When an O atom (bonded to 2 Ga and 1 Zn at 1.91 to 2.04 Å) in low-density non-crystalline InGaZnO₄ (mass density 4.75 g/cm³) (non-defective cell, melt-quench realization 5) is calculated with r2SCAN with semicore states (remark: such values missed their lab check; a learned potential made the glass), the ¹⁷O quadrupolar coupling constant C_Q is 3.92 MHz. We ran HSE06 on r2SCAN geometries on an O atom (bonded to 3 Ga at 1.81 to 1.95 Å) in amorphous In-Ga-O with In:Ga = 1:5 (non-defective cell, melt-quench realization 2) (remark: such values missed their lab check; a learned potential made the glass) and found that its ¹⁷O quadrupolar coupling constant C_Q is 6.41 MHz. When an O atom (bonded to 2 Ga and 2 Zn; 3.34 Å from the defect) at an O vacancy holding one H (charge -1; as H on metal; the missing O was bonded to 1 Ga and 2 Zn; nearest metals Ga at 1.5 Å, Zn at 1.7 Å, Zn at 1.8 Å, Zn at 2.7 Å and Ga at 3.3 Å) in In-Ga-Zn oxide (amorphous, 1:3:6 metal atomic ratio) is calculated with LAK on r2SCAN geometries (remark: such values missed their lab check; a learned potential made the glass; metals trap two of the electrons, and in HSE06 such forms are almost never as stable as charge +1), the ¹⁷O quadrupolar coupling constant C_Q is -3.02 MHz. We ran r²SCAN on an O atom (bonded to 2 In and 1 Ga at 1.87 to 2.16 Å) in In-Ga-Zn oxide (amorphous, 2:1:1 metal atomic ratio) (non-defective cell, melt-quench realization 5) (remark: such values missed their lab check; a learned potential made the glass) and found that its ¹⁷O quadrupolar coupling constant C_Q is 4.51 MHz and its quadrupole asymmetry parameter η is 0.61.